1. NbO₃₂V₈Y₇ (space group I4̄): DFT (r2SCAN) density 4.90 g/cm³, energy above competing phases 55 meV/atom, cohesive energy 6.59 eV/atom
2. In₂Te (space group P3̄m1): r2SCAN+rVV10 density 5.75 g/cm³, energy above competing phases 81 meV/atom, cohesive energy 2.81 eV/atom, states at Fermi level 0.21 per eV per atom [expt.: In2Te (phase not stated): density = 6.47 g/cm³]
3. Mn₃Si (space group P6₃/mmc): DFT (r2SCAN) density 6.36 g/cm³, energy above competing phases 76 meV/atom, cohesive energy 3.80 eV/atom, states at Fermi level 0.50 per eV per atom [expt.: Mn3Si (β): density = 6.6 g/cm³ (phase stable above 600°, X-ray)]
4. Ba₂Pd₃ (space group Cmce): DFT (r2SCAN) density 7.75 g/cm³, energy above competing phases -2 meV/atom, cohesive energy 3.90 eV/atom, states at Fermi level 0.22 per eV per atom
5. Cu₂GeSe₃ (space group Cc): DFT (r2SCAN) density 5.61 g/cm³, energy above competing phases 12 meV/atom, cohesive energy 3.50 eV/atom [expt.: Cu2GeSe3 (tetragonal): density = 5.57 g/cm³ (experimental, not X-ray)]
6. Ca₂I₆Pb (space group R3̄m): r2SCAN+rVV10 density 4.72 g/cm³, energy above competing phases 1 meV/atom, cohesive energy 3.28 eV/atom
7. RbSnTe₃ (space group P1̄): r2SCAN+rVV10 density 4.87 g/cm³, energy above competing phases 37 meV/atom, cohesive energy 2.91 eV/atom
8. BiLuS₃ (space group R3c): DFT (r2SCAN) density 6.24 g/cm³, energy above competing phases 29 meV/atom, cohesive energy 4.44 eV/atom
9. Ga₂Mg₄Sr (space group Cmmm): revTPSS density 3.27 g/cm³, states at Fermi level 0.41 per eV per atom
10. scheelite-type AsO₄Pr: DFT (r2SCAN) density 5.97 g/cm³, energy above competing phases -226 meV/atom
11. NaO₆SbSrZr (space group F4̄3m): DFT (r2SCAN) density 5.31 g/cm³, energy above competing phases 7 meV/atom, cohesive energy 5.50 eV/atom
12. BaZnO2 (space group P3121): DFT (r2SCAN) density 5.79 g/cm³, energy above competing phases -11 meV/atom, cohesive energy 4.54 eV/atom
13. ZrGeO4 (space group I41/amd): DFT (r2SCAN) density 5.35 g/cm³, energy above competing phases 20 meV/atom, cohesive energy 6.27 eV/atom
14. CoFe₂Si (space group P4/nmm): DFT (r2SCAN) density 7.58 g/cm³, energy above competing phases 2 meV/atom, cohesive energy 5.00 eV/atom, states at Fermi level 0.55 per eV per atom
15. Ni₇O₈ (space group Fm3̄m): r2SCAN+U density 6.27 g/cm³, energy above competing phases -15 meV/atom
16. MgGa2As2 (space group R-3m): DFT (r2SCAN) density 4.91 g/cm³, energy above competing phases 82 meV/atom, cohesive energy 3.05 eV/atom, states at Fermi level 0.07 per eV per atom